Calculated properties

N at the Σ11 (113)[1-10] symmetric tilt grain boundary in fcc Au (one solute atom per 0.71 nm²) was studied in RPBE (remark: the same calculation in r2SCAN missed its lab check), where its segregation energy from an interstitial site in bulk Au (negative if bound) (most stable site) equals -0.26 eV.